{"formula": "BiCl₃", "sg": "P3̄1c, trigonal", "xc": "r²SCAN+D4", "holes' least distance to the next band, among the states near their edge [eV]": 0.50, "hole mass in the lightest direction [mₑ]": 0.60, "hole mass in the heaviest direction [mₑ]": 0.66, "holes' distance to the next band at their edge [eV]": 0.72, "mean mass of the heavier carrier [mₑ]": 0.62, "ratio of the heavier carrier's mean mass to the lighter one's": 1.06}
{"formula": "LiNb₃I₈", "sg": "P3m1, trigonal", "xc": "r²SCAN+D4", "holes' least distance to the next band, among the states near their edge [eV]": 0.77, "hole mass in the lightest direction [mₑ]": 1.85, "hole mass in the heaviest direction [mₑ]": 3.55, "holes' distance to the next band at their edge [eV]": 0.91, "mean hole mass within the layers [mₑ]": 3.55}
{"formula": "HfSeS", "sg": "P3m1, trigonal", "xc": "r²SCAN+D4", "holes' least distance to the next band, among the states near their edge [eV]": 0.00, "hole mass in the lightest direction [mₑ]": 0.27, "hole mass in the heaviest direction [mₑ]": 4.26, "holes' distance to the next band at their edge [eV]": 0.00}
{"formula": "AgAsS", "sg": "Pnma", "xc": "r²SCAN+D4", "holes' least distance to the next band, among the states near their edge [eV]": 0.31, "hole mass in the lightest direction [mₑ]": 0.11, "hole mass in the heaviest direction [mₑ]": 1.08, "holes' distance to the next band at their edge [eV]": 0.43, "mean mass of the heavier carrier [mₑ]": 0.29, "contrast between the electrons' and the holes' directions": 1.1}
{"formula": "Li₆BAs₃", "sg": "R3̄c, rhombohedral", "xc": "r²SCAN+D4", "holes' least distance to the next band, among the states near their edge [eV]": 0.00, "hole mass in the lightest direction [mₑ]": 0.69, "hole mass in the heaviest direction [mₑ]": 6.42, "holes' distance to the next band at their edge [eV]": 0.00, "distance from the electrons' edge to the other spin's [eV]": 0.00, "mean mass of the heavier carrier [mₑ]": 0.98}
{"formula": "Na₂VBr₂Cl₂", "sg": "Cmmm, orthorhombic", "xc": "r²SCAN+U+rVV10", "holes' least distance to the next band, among the states near their edge [eV]": 0.00, "hole mass in the lightest direction [mₑ]": 11.65, "hole mass in the heaviest direction [mₑ]": 41.57, "holes' distance to the next band at their edge [eV]": 0.07}
{"formula": "1T-Sc₂CCl₂", "xc": "r²SCAN+D4", "holes' least distance to the next band, among the states near their edge [eV]": 0.00, "hole mass in the lightest direction [mₑ]": 1.30, "holes' distance to the next band at their edge [eV]": 0.00, "mean electron mass within the layers [mₑ]": 0.45}
{"formula": "CdCl2-type CdBr2", "sg": "R-3m", "xc": "r²SCAN+D4", "holes' least distance to the next band, among the states near their edge [eV]": 0.00, "hole mass in the lightest direction [mₑ]": 1.00, "hole mass in the heaviest direction [mₑ]": 1.99, "holes' distance to the next band at their edge [eV]": 0.75, "mean electron mass within the layers [mₑ]": 0.30}